We ran r²SCAN on an O atom (bonded to 2 Ga and 1 Zn; 3.27 Å from the defect) at an O vacancy (charge +2; the missing O was bonded to 1 In, 1 Ga and 2 Zn; nearest metals Ga at 2.4 Å, In at 2.5 Å, Zn at 2.5 Å, Zn at 2.8 Å and Ga at 3.2 Å) in amorphous InGaZnO4 of low density (5.53 g/cm³) (remark: not checked against measurements; a learned potential made the glass; without the cell's charged background, about 0.2 eV higher per unit of positive charge; with the core hole its sign may differ) and found that its initial-state O 1s binding energy relative to the average for oxygen in the defect-free film is 0.62 eV and its defect-induced initial-state shift in the O 1s binding energy of the same atom is 0.58 eV.